{"compound": "gas-phase reaction Cu(hfac)2(thf) → Cu(hfac)2 + THF", "system": "hfac: hexafluoroacetylacetonato, thf: tetrahydrofuran", "method": "PBE0-D3(BJ)", "remark": "this method missed its lab check", "ΔH_diss(298 K) of the bond [kJ mol⁻¹]": 56.3, "reaction entropy at a temperature of 298 K and a pressure of 1 bar [J/(mol K)]": 167}
{"compound": "gas-phase reaction TiCl4(NH3) → TiCl4 + NH3", "method": "r²SCAN-D4//PBE0-D3(BJ)", "remark": "not checked against measurements", "ΔH_diss(298 K) of the bond [kJ mol⁻¹]": 64.5}
{"compound": "gas-phase reaction Pt(CO)3(PEt3) → Pt(CO)2(PEt3) + CO", "method": "CCSD(T)//PBE0-D3(BJ)", "remark": "not checked against measurements", "ΔH_diss(298 K) of the bond [kJ mol⁻¹]": 58.6}
{"compound": "the gas-phase reaction LuF3 → LuF2 + F", "method": "ωB97M-V//PBE0-D3(BJ)", "remark": "not checked against measurements", "ΔH_diss(298 K) of the bond [kJ mol⁻¹]": 627.8, "ΔG_rxn at 298 K and 1 bar [kJ mol⁻¹]": 589, "ΔG_rxn at 500 K and 1 bar [kJ mol⁻¹]": 561, "ΔG_rxn at 700 K and 1 bar [kJ mol⁻¹]": 533}